r²SCAN + spin-orbit coupling predicts that valence-band holes in AgCuCdSiSe4 (space group I-4) (remark: The undoped crystal's own electrons and holes change the coefficient by 10 μV/K or more up to 10¹⁸ per cm³ at 600 K and up to 10¹⁹ at 900 K, and the second set's often at heavier doping and lower temperature too. Those values, of which some even have their sign reversed, hang on the gap, and on giving electrons and holes the same relaxation time. r2SCAN usually makes a gap too narrow. HSE06 gives these bands a gap of 1.32 eV) has a thermopower at 300 K for a doping level of 1e+18 cm⁻³ of 538 uV/K, a thermopower at 300 K for a doping level of 1e+19 cm⁻³ of 348 uV/K, a thermopower at 300 K for a doping level of 1e+20 cm⁻³ of 186 uV/K and a thermopower at 300 K for a doping level of 1e+21 cm⁻³ of 96 uV/K.
HSE06 + spin-orbit coupling gives holes in SrCdGe (space group Pnma) a thermopower at 300 K for a doping level of 1e+18 cm⁻³ of -28 uV/K, a thermopower at 300 K for a doping level of 1e+19 cm⁻³ of -26 uV/K, a thermopower at 300 K for a doping level of 1e+20 cm⁻³ of -1 uV/K and a thermopower at 300 K for a doping level of 1e+21 cm⁻³ of 18 uV/K.
HSE06 + spin-orbit coupling predicts that holes in Ca4V2O9 (space group P-3c1) (remark: The holes are so heavy that they may hop rather than move in bands, which the calculation assumes) has a thermopower at 300 K for a doping level of 1e+18 cm⁻³ of 841 uV/K, a thermopower at 300 K for a doping level of 1e+19 cm⁻³ of 643 uV/K, a thermopower at 300 K for a doping level of 1e+20 cm⁻³ of 444 uV/K and a thermopower at 300 K for a doping level of 1e+21 cm⁻³ of 242 uV/K.
r²SCAN + spin-orbit coupling predicts that n-type conduction in Mg3[BPO4(OH)3]2·6H2O (space group P-1) has a thermopower at 300 K for a doping level of 1e+18 cm⁻³ of -409 uV/K, a thermopower at 300 K for a doping level of 1e+19 cm⁻³ of -218 uV/K and a thermopower at 300 K for a doping level of 1e+20 cm⁻³ of -72 uV/K.
r²SCAN + spin-orbit coupling gives valence-band holes in geikielite (MgTiO3) (space group R-3) a thermopower at 300 K for a doping level of 1e+18 cm⁻³ of 818 uV/K, a thermopower at 300 K for a doping level of 1e+19 cm⁻³ of 620 uV/K, a thermopower at 300 K for a doping level of 1e+20 cm⁻³ of 422 uV/K and a thermopower at 300 K for a doping level of 1e+21 cm⁻³ of 228 uV/K.
r²SCAN + spin-orbit coupling gives n-type conduction in Lu2TiO5 (space group Cmcm) (remark: The electrons are so heavy that they may hop rather than move in bands, which the calculation assumes) a thermopower at 300 K for a doping level of 1e+18 cm⁻³ of -800 uV/K, a thermopower at 300 K for a doping level of 1e+19 cm⁻³ of -602 uV/K, a thermopower at 300 K for a doping level of 1e+20 cm⁻³ of -404 uV/K and a thermopower at 300 K for a doping level of 1e+21 cm⁻³ of -210 uV/K.
HSE06 + spin-orbit coupling gives n-type conduction in Ca2Sb (space group I4/mmm) a thermopower at 300 K for a doping level of 1e+18 cm⁻³ of -514 uV/K, a thermopower at 300 K for a doping level of 1e+19 cm⁻³ of -317 uV/K, a thermopower at 300 K for a doping level of 1e+20 cm⁻³ of -132 uV/K and a thermopower at 300 K for a doping level of 1e+21 cm⁻³ of -32 uV/K.
r²SCAN + spin-orbit coupling predicts that electrons in SrGa4O7 (space group Pmn21) has a thermopower at 300 K for a doping level of 1e+18 cm⁻³ of -361 uV/K, a thermopower at 300 K for a doping level of 1e+19 cm⁻³ of -175 uV/K and a thermopower at 300 K for a doping level of 1e+20 cm⁻³ of -51 uV/K.
r²SCAN + spin-orbit coupling gives n-type conduction in Ge8Te7Se (space group R3m) (remark: The undoped crystal's own electrons and holes change the coefficient by 10 μV/K or more up to 10¹⁹ per cm³ at 600 K and up to 10¹⁹ at 900 K, and the second set's often at heavier doping and lower temperature too. Those values, of which some even have their sign reversed, hang on the gap, and on giving electrons and holes the same relaxation time. r2SCAN usually makes a gap too narrow. HSE06 gives these bands a gap of 0.52 eV) a thermopower at 300 K for a doping level of 1e+18 cm⁻³ of -312 uV/K, a thermopower at 300 K for a doping level of 1e+19 cm⁻³ of -145 uV/K, a thermopower at 300 K for a doping level of 1e+20 cm⁻³ of -82 uV/K and a thermopower at 300 K for a doping level of 1e+21 cm⁻³ of -58 uV/K.
r²SCAN + spin-orbit coupling predicts that n-type conduction in BeCdSn2As4 (space group I-4) (remark: The undoped crystal's own electrons and holes change the coefficient by 10 μV/K or more up to 10¹⁸ per cm³ at 900 K, and the second set's often at heavier doping and lower temperature too. Those values hang on the gap, and on giving electrons and holes the same relaxation time. r2SCAN usually makes a gap too narrow. HSE06 gives these bands a gap of 0.77 eV) has a thermopower at 300 K for a doping level of 1e+18 cm⁻³ of -162 uV/K, a thermopower at 300 K for a doping level of 1e+19 cm⁻³ of -107 uV/K and a thermopower at 300 K for a doping level of 1e+20 cm⁻³ of -55 uV/K.
HSE06 + spin-orbit coupling predicts that electrons in SrSiTeO6 (space group P312) has a thermopower at 300 K for a doping level of 1e+18 cm⁻³ of -416 uV/K, a thermopower at 300 K for a doping level of 1e+19 cm⁻³ of -225 uV/K and a thermopower at 300 K for a doping level of 1e+20 cm⁻³ of -76 uV/K.
r²SCAN + spin-orbit coupling predicts that valence-band holes in Zn7P10 (space group Fdd2) has a thermopower at 300 K for a doping level of 1e+18 cm⁻³ of 565 uV/K, a thermopower at 300 K for a doping level of 1e+19 cm⁻³ of 369 uV/K, a thermopower at 300 K for a doping level of 1e+20 cm⁻³ of 191 uV/K and a thermopower at 300 K for a doping level of 1e+21 cm⁻³ of 69 uV/K.
r²SCAN + spin-orbit coupling gives n-type conduction in GaAlSb2 (space group P-4m2) (remark: The undoped crystal's own electrons and holes change the coefficient by 10 μV/K or more up to 10¹⁸ per cm³ at 900 K, and the second set's often at heavier doping and lower temperature too. Those values hang on the gap, and on giving electrons and holes the same relaxation time. r2SCAN usually makes a gap too narrow. HSE06 gives these bands a gap of 0.86 eV) a thermopower at 300 K for a doping level of 1e+18 cm⁻³ of -309 uV/K, a thermopower at 300 K for a doping level of 1e+19 cm⁻³ of -134 uV/K and a thermopower at 300 K for a doping level of 1e+20 cm⁻³ of -50 uV/K.
HSE06 + spin-orbit coupling predicts that n-type conduction in double perovskite Ba2YBiO6 (space group Fm-3m) has a thermopower at 300 K for a doping level of 1e+18 cm⁻³ of -511 uV/K, a thermopower at 300 K for a doping level of 1e+19 cm⁻³ of -316 uV/K, a thermopower at 300 K for a doping level of 1e+20 cm⁻³ of -140 uV/K and a thermopower at 300 K for a doping level of 1e+21 cm⁻³ of -37 uV/K.
HSE06 + spin-orbit coupling predicts that n-type conduction in monoclinic CsHSO4 has a thermopower at 300 K for a doping level of 1e+18 cm⁻³ of -401 uV/K, a thermopower at 300 K for a doping level of 1e+19 cm⁻³ of -211 uV/K and a thermopower at 300 K for a doping level of 1e+20 cm⁻³ of -67 uV/K.
HSE06 + spin-orbit coupling predicts that valence-band holes in NH4AsO2 (space group P2_1/c) has a thermopower at 300 K for a doping level of 1e+18 cm⁻³ of 673 uV/K, a thermopower at 300 K for a doping level of 1e+19 cm⁻³ of 475 uV/K, a thermopower at 300 K for a doping level of 1e+20 cm⁻³ of 280 uV/K and a thermopower at 300 K for a doping level of 1e+21 cm⁻³ of 110 uV/K.
r²SCAN + spin-orbit coupling gives holes in HgIn2S4 (space group Fd-3m) (remark: The undoped crystal's own electrons and holes change the coefficient by 10 μV/K or more up to 10¹⁹ per cm³ at 900 K, and the second set's often at heavier doping and lower temperature too. Those values hang on the gap, and on giving electrons and holes the same relaxation time. r2SCAN usually makes a gap too narrow. HSE06 gives these bands a gap of 1.42 eV) a thermopower at 300 K for a doping level of 1e+18 cm⁻³ of 715 uV/K, a thermopower at 300 K for a doping level of 1e+19 cm⁻³ of 516 uV/K, a thermopower at 300 K for a doping level of 1e+20 cm⁻³ of 319 uV/K and a thermopower at 300 K for a doping level of 1e+21 cm⁻³ of 128 uV/K.
r²SCAN + spin-orbit coupling predicts that valence-band holes in YScO2Se (space group P2_1/m) has a thermopower at 300 K for a doping level of 1e+18 cm⁻³ of 555 uV/K, a thermopower at 300 K for a doping level of 1e+19 cm⁻³ of 358 uV/K, a thermopower at 300 K for a doping level of 1e+20 cm⁻³ of 175 uV/K and a thermopower at 300 K for a doping level of 1e+21 cm⁻³ of 43 uV/K.
HSE06 + spin-orbit coupling gives holes in SrThBr6 (space group Pmma) a thermopower at 300 K for a doping level of 1e+18 cm⁻³ of 540 uV/K, a thermopower at 300 K for a doping level of 1e+19 cm⁻³ of 345 uV/K, a thermopower at 300 K for a doping level of 1e+20 cm⁻³ of 170 uV/K and a thermopower at 300 K for a doping level of 1e+21 cm⁻³ of 56 uV/K.
HSE06 + spin-orbit coupling predicts that holes in SrCaMgAsP (space group Cmc21) has a thermopower at 300 K for a doping level of 1e+18 cm⁻³ of 439 uV/K, a thermopower at 300 K for a doping level of 1e+19 cm⁻³ of 248 uV/K, a thermopower at 300 K for a doping level of 1e+20 cm⁻³ of 104 uV/K and a thermopower at 300 K for a doping level of 1e+21 cm⁻³ of 40 uV/K.
r²SCAN + spin-orbit coupling gives n-type conduction in Ba3Sn2 (space group P4_32_12) (remark: The undoped crystal's own electrons and holes change the coefficient by 10 μV/K or more up to 10¹⁹ per cm³ at 600 K and up to 10²⁰ at 900 K, and the second set's often at heavier doping and lower temperature too. Those values hang on the gap, and on giving electrons and holes the same relaxation time. r2SCAN usually makes a gap too narrow. HSE06 gives these bands a gap of 0.71 eV) a thermopower at 300 K for a doping level of 1e+18 cm⁻³ of -602 uV/K, a thermopower at 300 K for a doping level of 1e+19 cm⁻³ of -403 uV/K, a thermopower at 300 K for a doping level of 1e+20 cm⁻³ of -208 uV/K and a thermopower at 300 K for a doping level of 1e+21 cm⁻³ of -58 uV/K.
r²SCAN + spin-orbit coupling gives n-type conduction in ZnGa2SeS3 (space group P1) a thermopower at 300 K for a doping level of 1e+18 cm⁻³ of -306 uV/K, a thermopower at 300 K for a doping level of 1e+19 cm⁻³ of -130 uV/K and a thermopower at 300 K for a doping level of 1e+20 cm⁻³ of -36 uV/K.
r²SCAN + spin-orbit coupling predicts that valence-band holes in ScGa3N4 (space group Cm) has a thermopower at 300 K for a doping level of 1e+18 cm⁻³ of 662 uV/K, a thermopower at 300 K for a doping level of 1e+19 cm⁻³ of 465 uV/K, a thermopower at 300 K for a doping level of 1e+20 cm⁻³ of 272 uV/K and a thermopower at 300 K for a doping level of 1e+21 cm⁻³ of 114 uV/K.
r²SCAN + spin-orbit coupling gives valence-band holes in Sb2Te3 (space group P-3m1) (remark: The undoped crystal's own electrons and holes change the coefficient by 10 μV/K or more up to 10¹⁸ per cm³ at 300 K, up to 10¹⁹ at 600 K and up to 10²⁰ at 900 K, and the second set's often at heavier doping and lower temperature too. Those values hang on the gap, and on giving electrons and holes the same relaxation time. r2SCAN usually makes a gap too narrow. HSE06 gives these bands a gap of 0.16 eV) a thermopower at 300 K for a doping level of 1e+18 cm⁻³ of 123 uV/K, a thermopower at 300 K for a doping level of 1e+19 cm⁻³ of 116 uV/K, a thermopower at 300 K for a doping level of 1e+20 cm⁻³ of 105 uV/K and a thermopower at 300 K for a doping level of 1e+21 cm⁻³ of 52 uV/K.
HSE06 + spin-orbit coupling gives holes in Ca3ZnO4 (space group Cmmm) a thermopower at 300 K for a doping level of 1e+18 cm⁻³ of 695 uV/K, a thermopower at 300 K for a doping level of 1e+19 cm⁻³ of 498 uV/K, a thermopower at 300 K for a doping level of 1e+20 cm⁻³ of 304 uV/K and a thermopower at 300 K for a doping level of 1e+21 cm⁻³ of 149 uV/K.
r²SCAN + spin-orbit coupling gives valence-band holes in La2AgCuO2S2 (space group P-4m2) a thermopower at 300 K for a doping level of 1e+18 cm⁻³ of 588 uV/K, a thermopower at 300 K for a doping level of 1e+19 cm⁻³ of 391 uV/K, a thermopower at 300 K for a doping level of 1e+20 cm⁻³ of 202 uV/K and a thermopower at 300 K for a doping level of 1e+21 cm⁻³ of 66 uV/K.
HSE06 + spin-orbit coupling gives valence-band holes in Mg6CdZnO8 (space group P4/mmm) a thermopower at 300 K for a doping level of 1e+18 cm⁻³ of 511 uV/K, a thermopower at 300 K for a doping level of 1e+19 cm⁻³ of 313 uV/K, a thermopower at 300 K for a doping level of 1e+20 cm⁻³ of 119 uV/K and a thermopower at 300 K for a doping level of 1e+21 cm⁻³ of 13 uV/K.
r²SCAN + spin-orbit coupling predicts that n-type conduction in CaPtGe2 (space group Immm) (remark: The undoped crystal's own electrons and holes change the coefficient by 10 μV/K or more up to 10²⁰ per cm³ at 300 K, up to 10²¹ at 600 K and up to 10²¹ at 900 K, and the second set's often at heavier doping and lower temperature too. Those values hang on the overlap, and on giving electrons and holes the same relaxation time. HSE06 gives these bands no gap) has a thermopower at 300 K for a doping level of 1e+18 cm⁻³ of -7 uV/K, a thermopower at 300 K for a doping level of 1e+19 cm⁻³ of -7 uV/K, a thermopower at 300 K for a doping level of 1e+20 cm⁻³ of -6 uV/K and a thermopower at 300 K for a doping level of 1e+21 cm⁻³ of -2 uV/K.
HSE06 + spin-orbit coupling gives valence-band holes in GaSnO(BO3) (space group Pnma) a thermopower at 300 K for a doping level of 1e+18 cm⁻³ of 576 uV/K, a thermopower at 300 K for a doping level of 1e+19 cm⁻³ of 379 uV/K, a thermopower at 300 K for a doping level of 1e+20 cm⁻³ of 190 uV/K and a thermopower at 300 K for a doping level of 1e+21 cm⁻³ of 52 uV/K.
HSE06 + spin-orbit coupling predicts that n-type conduction in Sc2SeS2 (space group Immm) has a thermopower at 300 K for a doping level of 1e+18 cm⁻³ of -435 uV/K, a thermopower at 300 K for a doping level of 1e+19 cm⁻³ of -244 uV/K, a thermopower at 300 K for a doping level of 1e+20 cm⁻³ of -111 uV/K and a thermopower at 300 K for a doping level of 1e+21 cm⁻³ of -66 uV/K.
r²SCAN + spin-orbit coupling gives valence-band holes in monoclinic SrAl2O4 (remark: The holes are so heavy that they may hop rather than move in bands, which the calculation assumes) a thermopower at 300 K for a doping level of 1e+18 cm⁻³ of 686 uV/K, a thermopower at 300 K for a doping level of 1e+19 cm⁻³ of 488 uV/K, a thermopower at 300 K for a doping level of 1e+20 cm⁻³ of 292 uV/K and a thermopower at 300 K for a doping level of 1e+21 cm⁻³ of 112 uV/K.
HSE06 + spin-orbit coupling predicts that holes in Mg2GaPN4 (space group Pmn21) has a thermopower at 300 K for a doping level of 1e+18 cm⁻³ of 664 uV/K, a thermopower at 300 K for a doping level of 1e+19 cm⁻³ of 466 uV/K, a thermopower at 300 K for a doping level of 1e+20 cm⁻³ of 271 uV/K and a thermopower at 300 K for a doping level of 1e+21 cm⁻³ of 91 uV/K.